Calculated properties

SevenNet-l3i5 (machine-learned potential) gives fluorite TiO2 (Fm-3m) a ΔE relative to P6422 of 252.2 meV atom⁻¹.

LDA gives SiO2 (P6222) a ΔE relative to P6422 of 0.00 meV atom⁻¹.